| crystal | space group | method | incompressibility [GPa] |
|---|---|---|---|
| orthorhombic potassium mercury chloride (K₂HgCl₄) | Cmmm | r²SCAN+rVV10 | 16 |
| AuGaO2 | P63/mmc | r²SCAN+rVV10 | 185 |
| W2SiS6 | P-3m1 | r²SCAN+rVV10 | 56 |
| monoclinic lead indium protactinium sulfide (Pb₂InPaS₆) | P2₁/c | DFT (PBEsol) | 66 |